formula; space group; case; theory; remark; result
CrMoN2; R-3m; -; MACE-MPA-0 (machine-learned potential); not the ground state; "Hill-averaged shear modulus GH 87.94 GPa; Young's modulus (Voigt–Reuss–Hill average) 232.8 GPa; stiffness matrix element C11 378.9 GPa; stiffness matrix element C12 172.4 GPa; stiffness matrix element C13 161.7 GPa; stiffness matrix element C33 266.1 GPa"
MgGeN2; P3m1; -; LAK; -; lowest Γ-point phonon frequency excluding acoustic modes (imaginary reported as negative) 172.0 cm^-1
ordered Mg0.5Cd0.25Zn0.25S; I-42m; -2.4% (001) biaxial strain; DFT-PBE; -; "unit-cell parameter a 5.575 Å; unit-cell edge length c 11.63 Å; mass per unit volume 3.259 g/cm3; average nearest-neighbor distance ⟨dNN⟩ 2.404 Å; shortest Cd–X distance (X in the first shell) 2.550 Å; largest Cd–ligand distance in the first coordination shell 2.550 Å"
GeSb2Se4; -; free-standing 2D crystal; rev-vdW-DF2; -; "unit-cell parameter a 3.988 Å; average nearest-neighbor distance ⟨dNN⟩ 2.785 Å; out-of-plane distance between the outermost atoms 10.53 Å; shortest Sb–X distance (X in the first shell) 2.797 Å; largest Sb–ligand distance in the first coordination shell 2.998 Å"